When carbon-site lithium in zinc-blende SiC (1×10²⁰ cm⁻³ defects in the +3 charge state, Li displaced on relaxation into an interstitial–vacancy-like pair, without phonon–carrier scattering) is calculated with HSE06 (partly with r²SCAN force constants) + T-matrix and Boltzmann transport (remark: the same calculation in r2SCAN missed its lab check on dopants that give free carriers; the defect's scattering is probably a little low; may not be converged in the phonon mesh; from a small supercell, whose images affect the defect strongly), the lattice thermal conductivity at 300 K (with only the defect's force-constant change) is 214 W/(m K).